{"formula": "TiGeSi(001)", "sg": "C2/c", "case": "t_film = 6.5 Å", "xc": "PBEsol", "electron work function [eV]": 4.01}
{"formula": "rutile-type CaBr2(001)", "case": "t_film = 6.6 Å", "xc": "SCAN", "ionization potential (IP) [eV]": 6.49}